At the r²SCAN+U level, WAs2O7 [P1] shows a mass that the first step gives off as O2 of 3.6 %.